DFT results

originally adsorbate-free Si(100) with buckled dimer rows in p(2×2) order, with 10.2 Br nm⁻² added by adsorption, removal of one surface atom as SiBr2(g), cell area 1.18 nm² / r2SCAN+rVV10 (remark: not checked against measurements; a rebuilt layer, which a real surface needn't reach; an upper bound) / removal energy (at the easiest site found, with any ligands taken from the surface) 1.62 eV
H-terminated Si0.5Ge0.5(100)-(2×1) (one H per dimer atom) after adsorption of 19.6 O atoms/nm², removal of one surface atom as GeO(g), cell area 1.23 nm² / RPBE//r2SCAN+rVV10 (remark: not checked against measurements; a rebuilt layer, which a real surface needn't reach; an upper bound; one random arrangement of the alloy) / removal energy (at the easiest site found, with any ligands taken from the surface) 1.39 eV